First-principles data

| formula | space group | method | result |
|---|---|---|---|
| α-Na2PtO3 | C2/c, monoclinic | DFT-r2SCAN | mean Bader atomic volume of sodium 7.5 Å3; mean Bader atomic volume of platinum 13.2 Å3; mean Bader atomic volume of oxygen 13.0 Å3 |
| RbTlInCl6 | P312, trigonal | r²SCAN+rVV10 | mean Bader atomic volume of rubidium 28.9 Å3; mean Bader atomic volume of thallium 23.8 Å3; mean Bader atomic volume of indium 13.6 Å3; mean Bader atomic volume of chlorine 34.5 Å3 |
| Fe2P2O7 | P21/c | r²SCAN+U | mean Bader atomic volume of iron 10.3 Å3; mean Bader atomic volume of phosphorus 2.7 Å3; mean Bader atomic volume of oxygen 13.7 Å3 |
| RbK2PtO4 | I-4m2, tetragonal | DFT-r2SCAN | mean Bader atomic volume of rubidium 23.4 Å3; mean Bader atomic volume of potassium 19.6 Å3; mean Bader atomic volume of platinum 20.4 Å3; mean Bader atomic volume of oxygen 16.1 Å3 |
| Ag2ZnAl | P4/mmm, tetragonal | DFT-r2SCAN | mean Bader atomic volume of silver 19.7 Å3; mean Bader atomic volume of zinc 13.1 Å3; mean Bader atomic volume of aluminum 10.4 Å3 |
| hexagonal WSi2 | P6222, hexagonal | DFT-r2SCAN | mean Bader atomic volume of tungsten 15.1 Å3; mean Bader atomic volume of silicon 12.5 Å3 |
| C13H12BF2N3 | P-1, triclinic | r²SCAN+rVV10 | mean Bader atomic volume of carbon 10.3 Å3; mean Bader atomic volume of hydrogen 6.1 Å3; mean Bader atomic volume of boron 1.2 Å3; mean Bader atomic volume of nitrogen 12.5 Å3; mean Bader atomic volume of fluorine 15.5 Å3 |
| Ba2CaGa2 | R-3m, rhombohedral | DFT-r2SCAN | mean Bader atomic volume of barium 32.0 Å3; mean Bader atomic volume of calcium 22.3 Å3; mean Bader atomic volume of gallium 42.3 Å3 |
| CuScSn2Se5 | Cmc21, orthorhombic | r²SCAN+rVV10 | mean Bader atomic volume of copper 13.8 Å3; mean Bader atomic volume of scandium 10.6 Å3; mean Bader atomic volume of tin 23.3 Å3; mean Bader atomic volume of selenium 29.7 Å3 |
| RhPd2Sn4 | R-3m, rhombohedral | DFT-r2SCAN | mean Bader atomic volume of rhodium 19.9 Å3; mean Bader atomic volume of palladium 20.3 Å3; mean Bader atomic volume of tin 21.4 Å3 |
| Cu7As | Fm-3m, cubic | DFT-r2SCAN | mean Bader atomic volume of copper 11.6 Å3; mean Bader atomic volume of arsenic 15.7 Å3 |
| Y2Pd6P3 | P-62m, hexagonal | DFT-r2SCAN | mean Bader atomic volume of yttrium 14.8 Å3; mean Bader atomic volume of palladium 18.0 Å3; mean Bader atomic volume of phosphorus 16.6 Å3 |
| Cs2KScAt6 | Fm-3m, cubic | r²SCAN+rVV10 | mean Bader atomic volume of cesium 47.1 Å3; mean Bader atomic volume of potassium 20.2 Å3; mean Bader atomic volume of scandium 11.8 Å3; mean Bader atomic volume of astatine 61.1 Å3 |
| YNi2Rh3 | P6/mmm | DFT-r2SCAN | mean Bader atomic volume of yttrium 14.7 Å3; mean Bader atomic volume of nickel 12.3 Å3; mean Bader atomic volume of rhodium 17.5 Å3 |
| Mn2TaSe6 | C2/m, monoclinic | r²SCAN+rVV10 | mean Bader atomic volume of manganese 10.4 Å3; mean Bader atomic volume of tantalum 13.3 Å3; mean Bader atomic volume of selenium 27.3 Å3 |
| NaGdPd2F8 | I422, tetragonal | DFT-r2SCAN | mean Bader atomic volume of sodium 8.3 Å3; mean Bader atomic volume of gadolinium 13.9 Å3; mean Bader atomic volume of palladium 16.4 Å3; mean Bader atomic volume of fluorine 13.2 Å3 |
| Na4Fe2O5 | P21/c, monoclinic | r²SCAN+U | mean Bader atomic volume of sodium 9.0 Å3; mean Bader atomic volume of iron 10.1 Å3; mean Bader atomic volume of oxygen 18.2 Å3 |
| Ti2Ta4Si3C3 | C2/c | DFT-r2SCAN | mean Bader atomic volume of titanium 8.9 Å3; mean Bader atomic volume of tantalum 12.9 Å3; mean Bader atomic volume of silicon 18.6 Å3; mean Bader atomic volume of carbon 11.6 Å3 |
| Au8Zn | I4/mmm, tetragonal | DFT-r2SCAN | mean Bader atomic volume of gold 17.9 Å3; mean Bader atomic volume of zinc 11.4 Å3 |
| YSn2Ge | P4/mmm, tetragonal | DFT-r2SCAN | mean Bader atomic volume of yttrium 16.4 Å3; mean Bader atomic volume of tin 26.9 Å3; mean Bader atomic volume of germanium 25.3 Å3 |
| TaNb12Sb3 | Pmmm, orthorhombic | DFT-r2SCAN | mean Bader atomic volume of tantalum 19.6 Å3; mean Bader atomic volume of niobium 17.1 Å3; mean Bader atomic volume of antimony 23.5 Å3 |
| Sr4Ir2Ga3 | C2/m | DFT-r2SCAN | mean Bader atomic volume of strontium 23.4 Å3; mean Bader atomic volume of iridium 30.4 Å3; mean Bader atomic volume of gallium 28.6 Å3 |
| Y2Sn5 | Pmmn | DFT-r2SCAN | mean Bader atomic volume of yttrium 17.2 Å3; mean Bader atomic volume of tin 30.3 Å3 |
| Mn2ZrNbO8 | Cmmm | r²SCAN+U | mean Bader atomic volume of manganese 7.4 Å3; mean Bader atomic volume of zirconium 9.9 Å3; mean Bader atomic volume of niobium 8.9 Å3; mean Bader atomic volume of oxygen 12.4 Å3 |
| Ac2AgP2O | C2/m, monoclinic | DFT-r2SCAN | mean Bader atomic volume of actinium 23.8 Å3; mean Bader atomic volume of silver 22.3 Å3; mean Bader atomic volume of phosphorus 27.1 Å3; mean Bader atomic volume of oxygen 15.0 Å3 |
| SrCa2PdPt6B2 | R-3m, rhombohedral | DFT-r2SCAN | mean Bader atomic volume of strontium 15.5 Å3; mean Bader atomic volume of calcium 13.6 Å3; mean Bader atomic volume of palladium 20.7 Å3; mean Bader atomic volume of platinum 20.9 Å3; mean Bader atomic volume of boron 6.5 Å3 |
| Sr3N2 | R-3, rhombohedral | DFT-r2SCAN | mean Bader atomic volume of strontium 22.5 Å3; mean Bader atomic volume of nitrogen 26.0 Å3 |
| Ag4PuF10 | I4/m, tetragonal | r²SCAN+U | mean Bader atomic volume of silver 16.6 Å3; mean Bader atomic volume of plutonium 15.1 Å3; mean Bader atomic volume of fluorine 12.9 Å3 |
| TiNi2B4 | Immm, orthorhombic | DFT-r2SCAN | mean Bader atomic volume of titanium 7.8 Å3; mean Bader atomic volume of nickel 9.6 Å3; mean Bader atomic volume of boron 7.6 Å3 |
| Sc2ZnIn | P4/mmm | DFT-r2SCAN | mean Bader atomic volume of scandium 12.8 Å3; mean Bader atomic volume of zinc 24.9 Å3; mean Bader atomic volume of indium 30.7 Å3 |
| SrAuScSe3 | P21/m | DFT-r2SCAN | mean Bader atomic volume of strontium 19.0 Å3; mean Bader atomic volume of gold 22.0 Å3; mean Bader atomic volume of scandium 10.8 Å3; mean Bader atomic volume of selenium 31.1 Å3 |
| Bi2InTe4 | R-3m, rhombohedral | r²SCAN+rVV10 | mean Bader atomic volume of bismuth 27.4 Å3; mean Bader atomic volume of indium 22.5 Å3; mean Bader atomic volume of tellurium 39.5 Å3 |